Formula, Space group, System, Method, Remark, Result, experiment
TaGeSi, I4mm, -, r2SCAN meta-GGA, -, volume 15 Å³/atom, -
Li4Nb3Mn3Te2O16, Cm, uniaxial [010] strain of -2.4%, r2SCAN meta-GGA, not the ground state, magnetic moment 0.5 μB/atom, -
CaAl2ZrO6, P4/mmm, -, HSE06@PBE, -, calculated smallest direct gap 4.446 eV, -
β-BeO, -, -, HSE06@PBE, -, calculated band gap 9.1 eV, BeO (P63mc): band gap 10.6 eV